First-principles data

DFT-PBEsol predicts that MgBeGe2P4 in I-4 (+1% biaxial strain in the (110) plane) (remark: without LO-TO splitting) has a highest zone-center phonon frequency of 523 cm-1.
hybrid DFT (HSE06) predicts that Sc2Si3Ge in R-3m (remark: without LO-TO splitting) has a highest zone-center phonon frequency of 422 cm-1.
DFT-PBEsol predicts that In6P4SbAs in Cm, #8 (-3% (010) biaxial strain) (remark: without LO-TO splitting) has a highest zone-center phonon frequency of 335 cm-1.
AM05 predicts that L12 Pd3Sn in Pm-3m, #221 (+3.6% (001) biaxial strain) (remark: without LO-TO splitting) has a highest zone-center phonon frequency of 203 cm-1.
DFT-PBEsol predicts that RbCdSb in P63/mmc, #194 (remark: without LO-TO splitting) has a highest zone-center phonon frequency of 163 cm-1.
r2SCAN+rVV10 gives Mg2GeZnO4 in Pmm2, #25 (fixed Mg2SnZnO4 cell) (remark: without LO-TO splitting) a highest zone-center phonon frequency of 578 cm-1.
DFT (r2SCAN) predicts that SbAsP6 in R3 (remark: without LO-TO splitting) has a highest zone-center phonon frequency of 415 cm-1.
DFT (r2SCAN) gives AuO in P42/mmc (remark: without LO-TO splitting) a highest zone-center phonon frequency of 422 cm-1.